Within DFT-PBEsol, Ga3BP4 (space group P-4m2) is found to have a compression modulus of 99 GPa.

Within MACE-MPA-0 (machine-learned potential), Cu4Zn2Al (space group I4/mmm) is found to have an elastic stiffness c44 of 61.25 GPa, a Poisson's ratio from the Hill-averaged bulk and shear moduli of 0.349, a longitudinal sound speed in the polycrystalline material of 4.502 km/s, a transverse acoustic velocity vT in polycrystalline form of 2.167 km/s and a Debye temperature (elastic) of 299.9 K.

Within BEEF-vdW, LiScAlBiO6 (space group No. 146) is found to have a heat of formation of -2.24 eV per atom.

Within DFT (LDA), rock-salt MgSe (space group Fm-3m) is found to have a computed energy band gap of 1.64 eV. In experiments on MgSe (zinc blende, F-43m), the band gap is 4.05 eV (300 K).

Within RS-DDH, BaSrCdTeO6 (space group No. 8) (on the lattice of BaSrZnTeO6) is found to have a computed energy band gap of 4.42 eV.

Within DFT (LDA), palladium(II) selenite (PdSeO3) (space group No. 11) (remark: without LO-TO splitting) is found to have a maximum zone-center phonon frequency (no LO-TO splitting) of 638 cm^-1.

Mg2Zn3S4Se (space group No. 44) was studied in PET-OMat-S (machine-learned potential), where its heat of formation equals -1.02 eV per atom.

HgGa4P4Te (space group No. 160) (-2.4% biaxial strain in the (0001) plane) was studied in DFT-r2SCAN (remark: without LO-TO splitting), where its maximum zone-center phonon frequency (no LO-TO splitting) equals 378 cm^-1.